DFT results

crystal	symmetry	measured	theory	result
Rb<sub>2</sub>BeTiO<sub>4</sub>	F-43m	-	DFT (r2SCAN)	net magnetization 0.00 μB per atom
Hg3TiMoO2F8	Pc	-	r²SCAN with independent particles and HSE06's gap, where absorption reaches 1 per μm	E(α = 1 μm⁻¹) 3.30 eV
pertechnetyl fluoride	P2<sub>1</sub>/c	-	r²SCAN+rVV10 with independent particles and HSE06's gap, at long wavelengths	Δn(ω→0) in the IPA 0.184; static refractive index in the independent-particle approximation 2.01
strontium hydroxyfluoride	Pmn2<sub>1</sub>	-	the Bethe-Salpeter equation (on r²SCAN's bands)	first bright exciton's total oscillator strength 1.83 per nm³; singlet–triplet exchange splitting of the lowest exciton 218.3 meV; BSE-calculated electron–hole binding energy of the lowest-lying spin-singlet exciton 1.323 eV; energy of the first bright exciton relative to the lowest singlet exciton 0.000 meV
Mg<sub>6</sub>AuGa<sub>2</sub>	P-62c	-	DFT (r2SCAN)	enthalpy of formation -0.28 eV per atom
CsPdPb	P2<sub>1</sub>/m	-	DFT-PBEsol	density 7.19 g/cm³; D(E<sub>F</sub>) 0.28 per eV per atom
Li<sub>3</sub>La<sub>3</sub>Sn<sub>2</sub>S<sub>8</sub>	R3m	-	DFT (r2SCAN)	net magnetization 0.00 μB per atom
chalcopyrite copper gallium sulfide	I-42d	electron mass 0.13 m_e (phase-shift-difference)	r²SCAN, without spin-orbit coupling	electron effective mass m* 0.19 m₀
CdP2	Pna21	density 4.19 g/cm³ (α, single crystal, directly measured density)	DFT (r2SCAN)	density 4.13 g/cm³; energy relative to the most stable decomposition products -45 meV atom⁻¹; cohesive energy of the solid 2.82 eV per atom
GaNH2	P3m1	-	r²SCAN+D4	mean atomic volume 10.2 A^3/atom
MgPt<sub>2</sub>ZnSn<sub>2</sub>	P-4m2	-	r²SCAN+rVV10	solar absorption efficiency of a flat surface 23 %
Na<sub>3</sub>NiGe<sub>3</sub>	Cmcm	-	a sum over the Fermi surface (r²SCAN on LDA's structure, without spin-orbit coupling)	product of bulk resistivity and mean free path along the least favourable axis 379.6 10⁻¹⁶ Ω m²; transport spin polarisation P<sub>t</sub> (negative for minority spin) 0.0 %